Calculated properties

Formula & System & Method & Remark & Reaction energy per molecule (from the uncoated surface and the gas, negative if favourable) [eV] & Work function of the uncoated surface [eV] \\
\hline
clean copper (111) surface & ordered monolayer of the amine C18H39N (R-NH2 → RNH2*, R = octadecyl), packing density 5.21 molecules/nm², 2 per supercell & BEEF-vdW on rev-vdW-DF2 geometries & not checked against measurements & -1.39 & 4.99 \\